AgMg$_{3}$Rh [Cmcm] | r2SCAN | density of states at the Fermi level: 0.37 per eV per atom
La$_{5}$Mg$_{8}$Si$_{8}$ [C2/m] | r2SCAN | density of states at the Fermi level: 0.25 per eV per atom